Simulation summary

Compound  System  Theory  Remark  ¹⁷⁷Hf principal hyperfine coupling constant (smallest in magnitude) [MHz]  ¹⁷⁷Hf principal hyperfine coupling constant (middle by magnitude) [MHz]  ¹⁷⁷Hf principal hyperfine coupling constant (largest in magnitude) [MHz]
m-HfO2  substitutional fluorine impurity at the oxygen site complexed with a substitutional fluorine impurity at the oxygen site, charge -1, spin 1/2, on the O site with 3 Hf at a mean 2.08 Å and the O site with 3 Hf at a mean 2.08 Å, about C1 symmetry, nucleus: Hf with 7 O at 2.07 to 2.24 Å, 3.34 Å from the atom with the most spin  hybrid DFT (HSE06)  hardly checked against measurements for such a metal; the orbital term is left out, and may be large; the isotropic part lacks core polarization  12.7  14.5  18.5